Calculated properties

SnReS2Se2 (P3m1) by r²SCAN → electronic DOS in a window of about ±0.2 eV centered on the Fermi energy 0.376 states/eV per atom
Co1 Ni1 Si4 (R3̄m) by PBE → electronic DOS in a window of about ±0.2 eV centered on the Fermi energy 0.172 states/eV per atom
Nb2 S2 Se1 Te1 (P3m1), on the lattice of Mo2S2SeTe by PBE+D3(BJ) → electronic DOS in a window of about ±0.2 eV centered on the Fermi energy 1.096 states/eV per atom
As1 Ga1 In1 N1 (Pmm2) by r²SCAN+D3(BJ) → electronic DOS in a window of about ±0.2 eV centered on the Fermi energy 0.212 states/eV per atom, Fermi velocity averaged over the Fermi surface 4.590 10⁵ m/s
C2 Hf3 Mo1 N2 (P4mm) by PBE → electronic DOS in a window of about ±0.2 eV centered on the Fermi energy 0.411 states/eV per atom
silver (Ag), at 12 GPa by PBE → electronic DOS in a window of about ±0.2 eV centered on the Fermi energy 0.257 states/eV per atom, Fermi velocity averaged over the Fermi surface 14.40 10⁵ m/s
Ni2 Sc1 (Fd3̄m) by RPBE → electronic DOS in a window of about ±0.2 eV centered on the Fermi energy 0.810 states/eV per atom
Hf1 Nb2 Si4 Zr1 (Pmmm), at 10 GPa by PBE → electronic DOS in a window of about ±0.2 eV centered on the Fermi energy 0.504 states/eV per atom
Zr2NbC (P63/mmc), on the lattice of Zr2VC by PBEsol → electronic DOS in a window of about ±0.2 eV centered on the Fermi energy 0.830 states/eV per atom
PtSnWS6 (P3m1) by r²SCAN+rVV10 → electronic DOS in a window of about ±0.2 eV centered on the Fermi energy 0.159 states/eV per atom
Nb1 Si4 Ti1 (Amm2), -4.5% biaxial strain in the (001) plane by r²SCAN+rVV10 → electronic DOS in a window of about ±0.2 eV centered on the Fermi energy 0.450 states/eV per atom
Co3 Ge1 Mo1 Si3 (R3) by r²SCAN → electronic DOS in a window of about ±0.2 eV centered on the Fermi energy 0.704 states/eV per atom